[rev-vdW-DF2//r2SCAN+rVV10] α-cristobalite SiO2(101) with 4.9 single silanols per nm², reaction O-AlH2(NMe3)* + H2O → O-AlH(OH)(NMe3)* + H2 (co-reactant's ligand exchange; following O-H* + AlH3(NMe3) → O-AlH2(NMe3)* + H2; the grafted Al is bonded to one O of the surface), 1.63 nm² cell (remark: not checked against measurements): adsorption energy before reaction (negative if bound) = -0.75 eV, reaction energy (from the separated reactants to the separated products) = -1.49 eV, reaction energy (from the separated reactants to the adsorbed products, before desorption) = -1.57 eV, desorption energy of the gaseous product = 0.08 eV